a-SiO₂ terminated by OH at an areal density of 4.1 nm⁻², band of the O-H stretch of OH bonded to Hf and Si (one mode per cell) at the reacting site before the step O-H* + O-Hf(OMe)3* → (O)2Hf(OMe)2* + MeOH (earlier: Hf(OMe)4 monomer binds at O-H and loses OMe as MeOH), cell covering 1.5 square nanometres
functional: DFT (PBEsol)
remark: not checked against measurements; one small patch, and a learned potential made the glass
IR band intensity per simulation cell (electric field along the surface normal): 8.0 km/mol